Simulation summary

At the EAM (force field) level, Fe$_{2}$PtPd (space group I4/mmm) (remark: without LO-TO splitting) shows a top zone-centre optical mode of 247 cm-1.